Simulation summary

Compound; Space group; Functional; Mean distance d_avg of the 2 nearest atoms from the I site [Å]
niobium oxide diiodide (NbOI2); C2/m, no. 12; HSE06+D3; 2.819